| crystal | symmetry | case | method | remark | formation energy [eV] |
|---|---|---|---|---|---|
| tetragonal Al4Ga2PdY | P4/mmm | Ga_i⁰ defect, 32-atom supercell, referenced to the pure elements | HSE06 | doubtful: it includes the strain energy of another functional's geometry | 2.34 |